| crystal | symmetry | case | theory | IP [eV] |
|---|---|---|---|---|
| cadmium mercury oxide Cd2HgO3 | R-3m | (11-20) surface, 6.8 Å film | DFT (PBEsol) | 5.20 |
| beryllium zinc sulfide BeZnS2 | - | film, in (010) orientation,, about 7 Å thick ({110} on the underlying cubic axes), with Se for the outermost S | vdW-DF3-opt2 | 6.14 |